DFT results

cristobalite-type germanium dioxide (P4$_1$2$_1$2), Ir at the Ge position (IrGe), 1 of 8 replaced
functional: HSE06
remark: doubtful: it includes the strain energy of another functional's geometry
substitution energy: 5.5 eV